DFT results

sphalerite zinc telluride, substitutional H impurity at the Te site (H_Te); HSE06 hybrid DFT; distance from the H atom to its nearest neighbour, Zn (charge +1): 1.80 Å; displacement of the H atom from the lattice site (charge +1): 0.97 Å; distance from the H atom to its nearest neighbour, Zn (charge -1): 1.67 Å; displacement of the H atom from the lattice site (charge -1): 1.40 Å; distance from the H atom to its nearest neighbour, Zn (charge -2): 1.63 Å; displacement of the H atom from the lattice site (charge -2): 1.54 Å
180° ferroelectric domain wall parallel to (100) in the polar orthorhombic (Pca2_1) phase of HfO₂, with the tetragonal pattern kept and the polar layers in register; r²SCAN+rVV10; mean bond length of Hf (inside a domain): 2.143 Å; mean bond length of Hf (at the wall): 2.138 Å; mean bond length of Hf (at the moving wall's transition state): 2.148 Å
step in which adsorbed Al(C₂H₅)₃ and adsorbed RuCl₂(CO)₃ react to give adsorbed Al(C₂H₅)₃Cl and adsorbed RuCl(CO)₃ on Al-terminated RuAl(100); harmonic transition-state theory on optB88-vdW//rev-vdW-DF2 (remark: the same calculation in rev-vdW-DF2 missed its lab check on barriers; only an estimate, as no saddle converged); log10 of the forward rate constant in s⁻¹ (200 °C, per site at unit coverages): 9.8; log10 of the forward rate constant in s⁻¹ (300 °C, per site at unit coverages): 10.2; log10 of the forward rate constant in s⁻¹ (400 °C, per site at unit coverages): 10.5
hafnon (hafnium silicate), Hf-site vacancy (V_Hf), N↑ − N↓ equivalent to 1 μB at q = -3 and 0 μB at q = -4; HSE06 hybrid DFT (remark: one charge is never the lowest (negative U); such values missed their lab check); emission width at 0 K (electron capture at charge -3): 0.64 eV
CH₂CHCH adsorbed on Si-terminated CoSi₂(111) with 16.1 × 10¹⁴ atoms/cm² of predeposited Si, 1.12 nm² of surface per periodic cell; optB88-vdW//rev-vdW-DF2 (remark: the same calculation in rev-vdW-DF2 missed its lab check on clean surfaces); formation energy (against CH4(g) and H2(g)): 2.49 eV; change in adsorption energy from the clean surface (positive if weaker): -0.30 eV
MnF₂(H₂O)₄⁺ (aq), oct., mult. = 5; B3LYP-D4/C-PCM with no outer waters; highest harmonic wavenumber: 3812 cm-1
gaseous [InBr3]2, name: indium tribromide dimer; ωB97X-D3(BJ); In-In distance: 3.605 Å; shortest In-Br distance: 2.421 Å
the gas-phase dissociative electron attachment e⁻ + B(SiH3)Cl2 → B(SiH3)Cl + Cl⁻; B2GP-PLYP-D3(BJ)//ωB97X-D3(BJ) (remark: not checked against measurements); thermochemical threshold energy at 0 K: 1.49 eV
Ti adatom defect in free-standing monolayer GaS; r²SCAN+rVV10 (remark: not checked against measurements); formation energy when neutral (from hcp Ti): 2.18 eV
amorphous InGaZnO₄ quenched at 3 K/ps, O atom (bonded to 2 In and 1 Ga; to 3 In and 1 Ga without the defect; 2.94 Å from the defect) at an O vacancy holding one H (charge +1; as H on metal; the missing O was bonded to 1 In, 1 Ga and 2 Zn; nearest metals Zn at 1.8 Å, In at 2.2 Å, Zn at 2.3 Å, Zn at 3.0 Å and Ga at 3.1 Å); LAK on r²SCAN geometries (remark: such values missed their lab check; a learned potential made the glass); quadrupole coupling C_Q of ¹⁷O: 3.48 MHz
Zn/Ta co-doped rocksalt GaN with 8.33% Zn and 4.17% Ta on the cation sites, relaxed lattice parameters and positions (zero stress), one Ga₄₂Zn₄Ta₂N₄₈ SQS, no configurational averaging; HSE06 on r²SCAN+rVV10 geometries (remark: this method missed its lab check); theoretical band gap (counting any defect levels): 2.02 eV
RuSi (space group Pm-3m), cleavage on the (111) plane, cut between atomic planes 0.84 Å apart, with Ru outermost on one side and Si on the other; PBEsol on rescaled r²SCAN geometries (remark: not checked against measurements); relaxed work of separation (both faces together, in the 1×1 cell): 4.72 J/m²; rigid work of separation (both faces together, unrelaxed): 5.28 J/m²; peak traction (in rigid separation, estimated at r2SCAN's peak opening): 33.4 GPa
(321) twin boundary in θ-CuAl2; r2SCAN meta-GGA (remark: not checked against measurements); work of separation: 2.20 J/m²
isolated neutral Ca–Rb diatomic system, μ < 0 if Rb is δ−, lowest-energy electronic solution found; scalar-relativistic r²SCAN; dipole moment (0.6 Å apart): 1.19 D; dipole moment (0.7 Å apart): 1.47 D; dipole moment (0.8 Å apart): 0.61 D; dipole moment (0.9 Å apart): 0.85 D; dipole moment (1 Å apart): 0.89 D; dipole moment (1.1 Å apart): 0.49 D
alpha-NbPd₃, structure optimized with r2SCAN; r²SCAN+SOC + Boltzmann transport with a constant mean free path (remark: not checked against measurements); transverse orbital magnetoresistance Δρ/ρ (averaged over three axes, with field times mean free path at 100 T nm): 0.39 %; transverse orbital magnetoresistance Δρ/ρ (averaged over three axes, with field times mean free path at 1000 T nm): 22 %; longitudinal orbital magnetoresistance Δρ/ρ (averaged over three axes, with field times mean free path at 100 T nm): 0.19 %; longitudinal orbital magnetoresistance Δρ/ρ (averaged over three axes, with field times mean free path at 1000 T nm): 12 %
one Ni atom on free-standing graphene with a divacancy rebuilt as three pentagons and three heptagons; HSE06+rVV10 on r²SCAN+rVV10 geometries (remark: the same calculation in r2SCAN+rVV10 missed its lab check); binding energy (at its deepest site, against the free atom, positive if bound): 1.98 eV; energy relative to the free atom (at the transition state for passing through): 0.90 eV; energy relative to an adatom on the pristine sheet (at its deepest site): -1.42 eV; energy relative to an adatom on the pristine sheet (at the transition state for passing through): 1.47 eV
polar o-ZrO₂ with 6.25% of the cations replaced by Sc and 1.56% of the O sites left vacant as compensation, (001) film, εxx = εyy = -2%, single SQS cell (Zr₃₀Sc₂O₆₃); r²SCAN+rVV10; volume per cation site: 32.99 Å³; mean polar displacement of the anions from their fluorite sites: 0.286 Å; mean in-plane stress (positive if tensile): -9.6 GPa
fluorinated monoclinic ZrO2(-111), with 18.0 F per nm², reaction Zr(acac)* + F* + Sn(acac)2(g) → Zr(acac)2* + SnF(acac)(g) at a top Zr atom (originally bonded to already come out onto the surface, 6.4 Å from its site, and has 6 F), in a rebuilt form of the surface, 1.33 nm² cell; r²SCAN+rVV10 (remark: not checked against measurements; crowded by its periodic images; includes a rearrangement of the surface; the surface has many rebuilt forms, and lower ones may exist; the surface is metastable, as it has a lower form); reaction energy of the ligand's uptake: -0.93 eV
β-Si₃N₄(0001) termination carrying 6.0 NH₂ + 6.0 NH per nm², B atom (bonded to 3 Cl, and to N of the surface) of intact adsorbed BCl3, adsorbed at an areal density of 0.67/nm²; PBEsol ΔSCF on r²SCAN+rVV10 geometries (remark: not checked against measurements); core-level B 1s binding-energy shift (relative to B bonded to 3 Cl in gaseous BCl3): -3.38 eV
pristine MgO(100), etch step *MgF + HF(g) → *MgF-F + H (on 1 O) (HF splitting its H-F bond; once the site has reacted with 1 HF), computational cell spanning 1.41 nm² in the surface plane; RPBE//r²SCAN+rVV10 (remark: not checked against measurements); adsorption energy before reaction (negative if bound): -0.84 eV
reaction RhF6(g) + 3 [AlH(CH3)2]2(g) → Rh(s) + 1/2 Al(CH3)3(g) + 5 Al(CH3)2F(g) + 1/2 Al(CH3)F2(g) + 3 H2(g); r²SCAN+rVV10//rev-vdW-DF2 (remark: this method missed its lab check, putting depositions too far uphill); electronic reaction energy: -13.70 eV; reaction free energy with each gas at 1 bar (200 °C): -17.69 eV; reaction free energy with each gas at 1 bar (300 °C): -18.47 eV; reaction free energy with each gas at 1 bar (400 °C): -19.25 eV
wet-etch reaction in which aqueous NH₂O⁻ breaks the Si-Si bond of silicon modeled as a SiH(SiH₃)₂-SiH₃ cluster, plus 3 explicit H2O, etchant conc. 1 M, proceeding associatively; r²SCAN-D4/SMD//B3LYP-D4 (remark: this method missed its lab check; no saddle was found, so a constrained structure stands in for it); Gibbs energy of the second transition state relative to the separated reactants (Si-Si breaks, 25 °C): 69.1 kJ/mol
Mo(100) slab with a single Ga-for-Mo substitution at 3.0 Å depth; RPBE on rescaled rev-vdW-DF2 geometries (remark: the same calculation in rev-vdW-DF2 missed its lab check on pure metals; reference state: run without spin, though it may be magnetic); segregation energy (from the like site 4.6 Å deep, negative if this site is favored): -0.47 eV
Mo(HN(CH3)2)N adsorbed on Mo/N-terminated β-Mo2N(001); optB88-vdW//rev-vdW-DF2 (remark: the same calculation in rev-vdW-DF2 missed its lab check; the program warned about an electronic state); formation energy (against Mo(s), CH4(g), NH3(g) and H2(g)): 1.25 eV
(101) surface of α-cristobalite SiO₂ with a single-silanol density of 4.9 nm⁻², Nb atom (in C16H41N4Nb; bonded to 4 N, and to O of the surface) of reacted Nb(NtBu)(NEt2)3 (turned into C16H41N4Nb (with H2 from the slab, on O)), adsorbed at an areal density of 0.61/nm²; PBEsol ΔSCF on r²SCAN+rVV10 geometries (remark: its lab check passed, but had no case like this; its calibration, in a metal, may not carry over; other products may be lower; less sure for a transition metal in a compound); core-level Nb 3d5/2 binding energy (from the vacuum level of the adsorbate-free surface, calibrated to one measured line): 210.96 eV
amorphous phase of In-Ga-Zn-O with 5:1:6 cation stoichiometry, In atom (neighbours O at 2.14, 2.15, 2.16, 2.18, 2.20 and 2.33 Å; nearest metal Zn at 3.13 Å; 5.2 Å from the defect) at an O vacancy (charge +1; the missing O was bonded to 2 In and 2 Zn; nearest metals In at 2.0 Å, Zn at 2.0 Å, In at 2.5 Å, Zn at 2.7 Å and Zn at 3.1 Å); r2SCAN meta-GGA (remark: a learned potential made the glass; it may ionize in a larger cell; this form is never the stable one in HSE06); net s spin on the atom (in its PAW sphere): 0.009 electrons; net p spin on the atom (in its PAW sphere): 0.005 electrons; net d spin on the atom (in its PAW sphere): 0.001 electrons
gaseous InCl2(OPh)⁺, doublet, cation of: dichloro(phenoxo)indium; ωB97X-D3(BJ); zero-point energy: 2.639 eV
Br atom elimination from GaOBr upon gas-phase electron capture to leave the GaO⁻ anion; B2GP-PLYP-D3(BJ)//ωB97X-D3(BJ) (remark: not checked against measurements); thermochemical threshold energy at 0 K: 0.64 eV
Pt(PF₃)₃/PtSi(011), Si-terminated, axes b < a < c; rev-vdW-DF2; shortest bond from adsorbate Pt to surface Si: 2.41 Å; shortest bond from adsorbate Pt to surface Pt: 3.07 Å; longest Pt-P bond length within the adsorbate: 2.27 Å; longest F-P bond length within the adsorbate: 1.58 Å
Sn-O bond breaking by OH⁻(aq) in SnO₂ modeled as a Sn(OH)₃-OSn(OH)₃ cluster, hydrolysis in 1 M etchant with 2 extra explicit solvent waters; r²SCAN-D4/SMD//B3LYP-D4 (remark: this method missed its lab check; the metal has fewer neighbors than in many solids, so may react far more easily than its film; the metal may hold too few waters; ωB97M-V's barriers on metals are below measured ones; forms with a further bridge, which can be much lower, were left out); Gibbs energy barrier at 25 °C (largest rise from the reactants or any minimum reached first): 45.2 kJ/mol; log10 of the Eyring rate per bond in s⁻¹ (25 °C, 1 mol/L of etchant): 4.9
gas-phase reaction PtI2 → PtI + I; rev-vdW-DF2//PBE0-D3(BJ) (remark: not checked against measurements; spin-orbit coupling is treated only roughly); reaction enthalpy at 298 K: 264.7 kJ/mol
bare W(110), methanesulfonic acid adsorbed, 1.13 nm² cell; r²SCAN+rVV10 (remark: a lower, reacted state exists); shortest distance from the molecule's O to the surface's W: 2.15 Å; elongation of the molecule's most stretched O-H bond on adsorption: 7 %; net Bader charge of the adsorbed molecule: -0.16 e